Calculated properties

gas-phase dissociative electron attachment e⁻ + S(NEtMe)2 → S(NEtMe) + NEtMe⁻ | CCSD(T)//ωB97X-D3(BJ) (remark: not checked against measurements) | 0 K thermochemical limit for the reaction: 1.45 eV
Σ3 (111)[1-10] symmetric tilt grain boundary in fluorite CoSi2, pulled along its normal at 0 K with the lateral lattice held, 30-site bicrystal 3.8 Å across at its narrowest with boundaries 15 Å apart | RPBE (remark: not checked against measurements; a lower structure of the boundary may exist; the cell has a further fault beside this boundary) | change of theoretical tensile strength versus perfect crystal, same pulling direction, smallest cell: -22.3 %
rhombohedral LaAlO3 (R-3c), Bi on Al's site, in its lowest form at each charge | DFT-HSE06 (remark: rough, as the host's stress is far from linear; it may have changed its form; not checked against measurements) | E_form(ε_biax = -2%) − E_form(ε_biax = 0), (001) plane, q = +2, EF = EV: 803 meV
a-InGaZnO (In:Ga:Zn = 1:1:4), O atom (bonded to 1 Ga and 3 Zn; 2.96 Å from the defect) at an O vacancy with one H 4.2 Å away (charge -1; as H on metal; the missing O was bonded to 1 In and 3 Zn; the metals nearest to the vacant site are Ga at 1.5 Å, In at 1.8 Å, Zn at 2.5 Å, Zn at 2.6 Å and Zn at 3.3 Å) | HSE06 on r2SCAN geometries (remark: such values missed their lab check; a learned potential made the glass; metals trap two of the electrons, and in HSE06 such forms are almost never as stable as charge +1; the sign means little, as η is near 1) | electric quadrupole coupling constant C_Q of the O-17 nucleus: -3.12 MHz
indium gallium oxide (amorphous, 1 In per 5 Ga), Ga atom (bonded to 5 O; 3.84 Å from the defect) at an O vacancy (charge +2; the missing O was bonded to 3 Ga; nearest metals Ga at 1.6 Å, Ga at 2.0 Å, Ga at 2.1 Å, In at 2.9 Å and Ga at 3.6 Å) | HSE06 on r2SCAN geometries (remark: such values missed their lab check; a learned potential made the glass) | ⁷¹Ga quadrupolar coupling constant C_Q: 14.0 MHz
AlN:Li,P (4.17 and 4.17 cat%, respectively), layered hexagonal structure with the layers fixed flat, unstressed, disorder represented by a single Al44Li2P2N48 quasirandom cell | DFT-r2SCAN (remark: not checked against measurements) | cell length a: 3.286 Å | c-axis lattice parameter: 4.136 Å
2D α-In2Se3-like AlInSeTe2 with the bottom-to-top atomic sequence Te-Al-Se-In-Te, reference: polar form with bottom tetrahedral metal, AbCaB configuration with both cations octahedral and the middle anion centred, at the polar form's lattice constant | DFT (LDA) (remark: not checked against measurements; the gap closes away from the polar form, so it's sensitive to the k-mesh) | total energy referenced to the polar state: 426.08 meV per 5-atom cell
hydroxylated hexagonal La2O3(0001) with a surface OH concentration of 10.0 × 10¹⁴ cm⁻², surface O atom (bonded to 2 La, and to W of the adsorbate; 0.2 Å above the adsorbate-free surface's top heavy atom) beside the adsorbed product of the step O-H* + WF6 → O-WF5* + HF, coverage 0.83 × 10¹⁴ cm⁻² | PBEsol ΔSCF on r2SCAN+rVV10 geometries (remark: its lab check passed, but had no case like this; one of several forms of this termination; the surface is metastable, as it has a lower form; the substrate's O line converged slowly; the product may have lower forms; a little less sure, as it converged slowly) | O 1s CLS relative to the substrate component: 1.68 eV
bilayer of GaSe-type Ga2SeTe (Te-Ga-Ga-Se from the bottom) on ZrSe2 in AbC BccB stacking, stacking listed bottom to top, anions in uppercase, layers strained to a common in-plane lattice constant | HSE06-D3(BJ) on r2SCAN+rVV10 geometries (remark: not checked against measurements; sensitive to the layer spacing, which this method didn't relax) | energy relative to AbC AbbA stacking: 27.11 meV per unit cell
bare wurtzite ZnO(10-10), C atom (bonded to 3 H and C) of intact adsorbed EtOH, coverage 0.75 per nm² | PBEsol ΔSCF on r2SCAN+rVV10 geometries (remark: not checked against measurements) | C 1s core-level shift relative to C bonded to 3 H and C in gas-phase EtOH: -0.61 eV
the first transition state in the aqueous cleavage of the Si-N bond of Si(OSiH3)(NH2)2-NHSiH3 (a cluster model of silicon oxynitride) by H3PO4 with H3O⁺, 3 further explicit waters, etchant at 1 mol/L, its parts already together, associative path; at this point: Si-O forms | ωB97M-V/SMD//B3LYP-D4 | Wiberg bond index of the Si–N bond to the leaving group: 0.90 | intrinsic atomic orbital partial charge on the central silicon atom: 1.85 e | IAO partial charge of the leaving nitrogen atom: -1.17 e | bond order (Wiberg) of the nascent Si–O bond: 0.12
adsorbate-free GaAs(110), etch step *Ga + *AsH2 + HBr(g) → *Ga-Br + AsH3(g) (HBr turning AsH2 into AsH3; once the site has reacted with 2 HBr), simulation box with 1.35 nm² in-plane area | transition-state theory on rev-vdW-DF2//r2SCAN+rVV10 (remark: not checked against measurements; the barrier may be largely the molecule's release from another site) | log₁₀[r(1 Torr, 250 °C)/s⁻¹] for reaction from the gas phase (r per free site): 4.3 | log₁₀[r(1 Torr, 600 °C)/s⁻¹] for reaction from the gas phase (r per free site): 3.6 | log10 k (k in s⁻¹, reaction from the adsorbed state, 25 °C): 5.4 | log10 k (k in s⁻¹, reaction from the adsorbed state, 250 °C): 8.3 | log10 k (k in s⁻¹, reaction from the adsorbed state, 600 °C): 9.9
bare monoclinic-phase HfO2 (-111) substrate, As atom (bonded to 3 H, and to Hf of the surface) of intact adsorbed AsH3, coverage 0.76 × 10¹⁴ cm⁻² | r2SCAN on r2SCAN+rVV10 geometries | Bader atomic charge q(As) in the electronic ground state: 0.70 e | final-state Bader charge of As, including the core-hole charge: 0.55 e | change in adsorbate Bader electron population from the ground state to the core-hole state (overestimates electron transfer): 0.17
H-covered 2×2 AlN(0001) with adsorbed N adatoms, neutral B atom on Al's site, slab model with a 1.00 nm² lateral cell | r2SCAN+rVV10 (remark: includes a rearrangement of the surface; the dopant has lost some of that site's bonds) | Bader charge of the B atom (in the top atomic layer (a site that bears an adatom)): 2.24 e | net Bader charge on the B atom in the third atomic layer: 2.25 e
the reaction cod* → cyclo[CH2CH2CHCHCH2CHCHCH]* + H* on Al/Cu-terminated θ-CuAl2(101), cod: 1,5-cyclooctadiene | optB88-vdW//rev-vdW-DF2 (remark: not checked against measurements) | ΔE_rxn (species adsorbed separately): 0.09 eV
ordered Hf0.5Zr0.5O2 (Pc, No. 7), hafnium-site scandium, M_tot = 2 μ_B at q = +1, M_tot = 1 μ_B at q = 0 | DD-r2SCAN (remark: the same atoms are lower as another defect; such values missed their lab check) | Eem^vert (e⁻ capture, initial q = +1): 4.09 eV